HSE predicts that a neutral Ru vacancy (site 2 of 8) in W3MoRu12 (Pmm2) (32-atom cell, from the pure elements) (remark: doubtful: it includes the strain energy of another functional's geometry) has a defect formation energy of 3.03 eV.

r²SCAN predicts that the neutral N vacancy (site 2 of 3) in CuBaK2N6O12 (No. 69) (44-atom cell, from the pure elements) has a defect formation energy of 1.06 eV.

GGA-PBEsol predicts that the neutral Si vacancy in Han purple (BaCuSi2O6) (No. 139) (40-atom cell, from the pure elements) has a defect formation energy of 11.10 eV.

r²SCAN gives a neutral Sn vacancy (site 3 of 3) in Sn5HgSe6 (C2/m) (36-atom cell, from the pure elements) a defect formation energy of 0.29 eV.

SevenNet-l3i5 (machine-learned potential) predicts that a neutral Ni vacancy (site 3 of 5) in NbCrNi14 (P4/mmm) (32-atom cell, from the pure elements) has a defect formation energy of 1.43 eV.

MACE-MPA-0 (machine-learned potential) predicts that the neutral O vacancy in TlOsO3 (No. 148) (40-atom cell, from the pure elements) has a defect formation energy of 2.85 eV.

HSE predicts that the neutral In vacancy (site 3 of 3) in In3Sc4Mg (No. 51) (32-atom cell, from the pure elements) (remark: doubtful: it includes the strain energy of another functional's geometry) has a defect formation energy of 2.26 eV.

GGA-PBEsol gives the neutral Zr vacancy (13-fold site) in PdRuZr4 (No. 123) (24-atom cell, from the pure elements) a defect formation energy of 3.78 eV.

GGA-PBEsol gives a neutral Zn vacancy (next to 4 Te) in Hg3Zn2SeTe4 (Imm2) (30-atom cell, from the pure elements) a defect formation energy of 1.96 eV.

PET-OMat-S (machine-learned potential) gives the neutral Zn vacancy in ZnTbRbTe3 (No. 63) (36-atom cell, from the pure elements) (remark: not the ground state) a defect formation energy of 2.14 eV.

rVV10 gives a neutral Pt vacancy in HfPtTe4 (P-3m1) (24-atom cell, from the pure elements) a defect formation energy of 2.63 eV.

PET-OMat-S (machine-learned potential) predicts that a neutral In vacancy (site 1 of 4) in In5Al3N8 (Pm) (32-atom cell, from the pure elements) has a defect formation energy of 5.58 eV.

HSE predicts that a neutral Ga-on-In antisite defect (site 3 of 3) in Al3Ga2In3As8 (No. 8) (48-atom cell, from the pure elements) (remark: doubtful: it includes the strain energy of another functional's geometry) has a defect formation energy of -0.35 eV.

SCAN+rVV10 predicts that the neutral Rh vacancy in Ni2PtRhGe2 (No. 99) (24-atom cell, from the pure elements) (remark: doubtful: it includes the strain energy of another functional's geometry) has a defect formation energy of 1.02 eV.

HSE predicts that a neutral native Ni interstitial in Ni3RuSi8 (No. 69) (24-atom cell, from the pure elements) (remark: doubtful: it includes the strain energy of another functional's geometry) has a defect formation energy of 0.09 eV.

PET-OMat-S (machine-learned potential) gives a neutral Co-on-Mo antisite in MoCo5PtAl (Amm2) (32-atom cell, from the pure elements) a defect formation energy of 0.35 eV.

HSE06+D3(BJ) gives the neutral Se vacancy (site 1 of 3) in Pt5S4Se3Te3 (No. 1) (30-atom cell, from the pure elements) (remark: doubtful: it includes the strain energy of another functional's geometry) a defect formation energy of 2.20 eV.

AM05 predicts that the neutral Si vacancy in lutetium pyrosilicate (Lu2Si2O7) (No. 92) (44-atom cell, from the pure elements) (remark: doubtful: it includes the strain energy of another functional's geometry) has a defect formation energy of 12.86 eV.

HSE gives a neutral Zn-on-Mg antisite defect in Zn2HgMgTe4 (No. 160) (32-atom cell, from the pure elements) (remark: doubtful: it includes the strain energy of another functional's geometry) a defect formation energy of 0.83 eV.

DFT-LDA gives a neutral Mg vacancy (site 4 of 4) in Mg9In2Sn (P4/mmm) (24-atom cell, from the pure elements) a defect formation energy of 0.80 eV.

SevenNet-0 (machine-learned potential) predicts that a neutral Ca-on-Zn antisite in SrCaZn2Si2 (P-3m1) (24-atom cell, from the pure elements) has a defect formation energy of 1.30 eV.

PET-MAD-S 1.6 (machine-learned potential) gives a neutral W-on-Mo antisite defect (next to 8 Mo) in Mo8W (No. 139) (27-atom cell, W-rich) a defect formation energy of -0.01 eV.

r2SCAN+rVV10 gives a neutral Se vacancy (site 2 of 2) in Pt3S2Se2Te2 (P3m1) (36-atom cell, from the pure elements) a defect formation energy of 2.07 eV.

PET-OMat-S (machine-learned potential) predicts that the neutral Ge vacancy in a sheet of germanium monosulfide (GeS) (32-atom cell, Ge-rich) has a defect formation energy of 2.11 eV.